First-principles data

We ran PET-MAD-S 1.6 (machine-learned potential) on potassium tetrafluoropalladate(II) [No. 123] (remark: without LO-TO splitting) and found that its highest zone-center phonon is 524 cm⁻¹.